First-principles data

bare Ru(0001), surface Ru atom (bonded to 9 Ru, and to Cl of the adsorbate; level with the adsorbate-free surface's top heavy atom; one of 6 alike) beside the adsorbed product of the step TiCl3* → TiCl2* + Cl* (earlier: TiCl4 dissociates at its bond to Cl), coverage 0.99 per nm² by RPBE ΔSCF on r2SCAN+rVV10 geometries (remark: its lab check passed, but had no case like this; the product may have lower forms) → binding energy E_b of the ruthenium 3d5/2 level with respect to the Fermi energy after calibration to one experimental line 279.74 eV, ruthenium 3d5/2 core-electron binding energy shift (ΔCEBE) from the same level in the substrate -0.25 eV
RuAl(110) (clean surface), surface Ru atom (bonded to 6 Al and 4 Ru, and to O of the adsorbate; level with the adsorbate-free surface's top heavy atom) beside reacted NO (split into N (on Al and Ru) and O (on Al and Ru)), surface coverage 1.00 nm⁻² by RPBE ΔSCF on r2SCAN+rVV10 geometries (remark: its lab check passed, but had no case like this; its calibration, in a metal, may not carry over; other products may be lower) → binding energy E_b of the ruthenium 3d5/2 level with respect to the Fermi energy after calibration to one experimental line 278.71 eV
SiO2(101) (α-cristobalite, single SiOH: 4.9 nm⁻²), Ru atom (in H3N2Ru; bonded to 2 N, and to 2 O of the surface) of the adsorbed product of the step O-Ru(C5H5)* + N2H4 → O-Ru(NHNH2)* + CpH (earlier: RuCp2 binds at O-H and loses Cp as CpH), surface coverage 0.61 nm⁻² by HSE06 ΔSCF on r2SCAN+rVV10 geometries (remark: its lab check passed, but had no case like this; its calibration, in a metal, may not carry over; the product may have lower forms; about the mean of a spin-split line; less sure for a transition metal in a compound) → BE(Ru 3d5/2) relative to E_vac of the surface prior to adsorption (single-line experimental calibration) 287.24 eV